DFT results

bare rutile-phase TiO2(110) slab, etch step *Ti + *OH + HBr(g) → *Ti-Br + H2O(g) (HBr turning OH into H2O; once the site has reacted with 1 HBr), 1.15 nm^2 surface supercell
functional: ωB97M-V//r²SCAN+rVV10
remark: not checked against measurements; a better way to the gas may need less; no saddle was found; sensitive to the slab's thickness
overall barrier (largest rise from any state to a later one, desorption included): 1.99 eV

outward diffusion of B at the Pt(111) surface, 2.1 B atoms/nm², from its most stable site 2.15 to 4.3 Å deep to that up to 2.15 Å deep
functional: RPBE on rescaled rev-vdW-DF2 geometries
remark: not checked against measurements
overall barrier (without zero-point energy): 1.29 eV

hydroxylated α-cristobalite SiO2(101) with 4.9 single silanols per nm², reaction O-H* + SiMe3(NC4H8) → O-SiMe3* + pyrrolidine (first ligand exchange), periodic surface cell, 1.63 nm²
functional: HSE06-D3(BJ)//r²SCAN+rVV10
remark: r2SCAN+rVV10 missed its lab check on barriers; a higher saddle may lie on the way; a lower path may exist; includes a rearrangement after desorption
overall barrier (largest rise from any state to a later one, desorption included): 0.54 eV

hydroxylated monoclinic HfO2(-111) with 2.3×10¹⁴ cm⁻² terminal and 2.3×10¹⁴ cm⁻² bridging OH groups, reaction O-H* + Zr(NMe2)4 → O-Zr(NMe2)3* + HNMe2 (first ligand exchange), periodic surface cell, 1.31 nm²
functional: HSE06-D3(BJ)//r²SCAN+rVV10
remark: r2SCAN+rVV10 missed its lab check on barriers; includes a rearrangement after desorption
overall barrier (largest rise from any state to a later one, desorption included): 0.06 eV